According to r2SCAN, a Ga atom (with a share of the trapped electrons; neighbours O at 1.89, 1.91, 2.08 and 2.08 Å; nearest metal In at 2.66 Å; 1.85 Å from the defect) at an O vacancy (charge 0; the missing O was bonded to 1 In and 2 Ga; nearest metals In at 1.8 Å, Ga at 1.8 Å, Ga at 2.7 Å, Ga at 3.0 Å and In at 3.6 Å) in indium gallium oxide (amorphous, 2 In per 1 Ga) (remark: a learned potential made the glass; the structure isn't a minimum in HSE06; it may ionize in a larger cell) has an additional s electron count in the atom's sphere compared with its defect-free value of 0.08.
At the HSE06 level, an O vacancy near the interface of amorphous SiO2 on β-Ga2O3(-201) (5.7 Å into the amorphous SiO2 from interface 1, at a site bonded to 2 Si) (remark: one site in one model; not converged with the cell's size; this method missed its lab check) shows a U_eff = E(q+1) + E(q−1) − 2E(q) at q = +1 of -1.92 eV.